Simulation summary

We ran ωB97M-V//r²SCAN+rVV10 on the reaction N-H* + Hf(NMe2)4 → N-Hf(NMe2)3* + HNMe2 (first ligand exchange) on amorphous Si3N4 with 4.3 NH2 and 4.3 NH per nm² (lateral cell area of 1.16 nm²) (remark: not checked against measurements; one patch of a glass that a learned potential made) and found that its best-site reaction energy including product desorption, from separated reactants to separated products (best of the sites found) is -1.42 eV. When the gas-phase ion-pair formation e⁻ + Ru(MeCp)(NH2) → Ru(NH2)⁺ + MeCp⁻ + e⁻ is calculated with r²SCAN-D4//ωB97X-D3(BJ) (remark: not checked against measurements), the reaction threshold energy from thermochemistry at 0 K is 10.15 eV. We ran HSE06 on r²SCAN geometries on an O atom (bonded to 3 In and 1 Ga; 3.37 Å from the defect) at an O vacancy holding two H (charge +2; as one H on metal and a hydroxyl; the missing O was bonded to 1 In and 2 Ga; nearest metals Ga at 1.9 Å, Ga at 2.1 Å, In at 2.3 Å, Zn at 2.9 Å and Zn at 3.1 Å) in amorphous InGaZnO4 (remark: such values missed their lab check; a learned potential made the glass; includes a lasting rearrangement of the glass) and found that its ¹⁷O NMR quadrupolar coupling parameter C_Q is 2.40 MHz. When one F atom replacing one O atom in amorphous In-Ga-Zn oxide (In:Ga:Zn atomic ratio 1:2:1) (q = +1, Ga–F–Zn bridging fluoride, 1.86 Å to Ga and 1.98 Å to Zn) is calculated with r2SCAN (remark: a learned potential made the glass), the harmonic frequency of the defect's highest localized mode with the host clamped is 493 cm^-1 and the AIM charge q(F) of that atom is -0.78 e.